Computed values

K2HgCl2F2 (space group I4/mmm) by rev-vdW-DF2 -> mass density 3.91 g/cm^3, E_hull (compound itself excluded from the hull) 19 meV per atom
InP: the InP(110) surface with 2 O and 1 S added, structure c39dc3 by PBEsol -> relative energy (starting structure = 0) -3.01 eV
PbMgGe2Cl14 (space group No. 147) by vdW-DF-cx -> volume per atom 30.6 Å^3/atom
thorium technetium silicide (ThTc2Si2) (space group No. 139), (001) surface plane, terminated at a different atomic plane by DFT-r2SCAN -> surface energy σ 1.55 J/m2